Computed values

1. Cr<sub>2</sub>MgSe<sub>4</sub> in Fd-3m, #227: classical Monte Carlo in a field (on HSE06's couplings and r²SCAN's moments) peak magnitude of ΔS<sub>M</sub> per unit volume for μ₀ΔH = 5 T 22.4 mJ/(cm³ K), peak magnitude of ΔS<sub>M</sub> for μ₀ΔH = 5 T 4.7 J/(kg K)